Crystal  Symmetry  Method  Net moment [μB/atom]
tetragonal Hg2SnSe4  I-4, #82  r2SCAN+rVV10  0.00
tetragonal perovskite RbTaO3  -  r²SCAN  0.00
triclinic HfB2O5  P1, #1  r²SCAN  0.00
tetragonal Lu5RhAu9  I4mm, #107  r²SCAN  0.00
orthorhombic TlYCdTe3  Cmcm, #63  r²SCAN  0.00
Rb4Cu6O5  P-62c  r2SCAN+U  0.00
tetragonal AlSi2C4P  I-42m, #121  HSE  0.00
monoclinic FeTi6SbO16  C2/m, #12  r²SCAN  0.00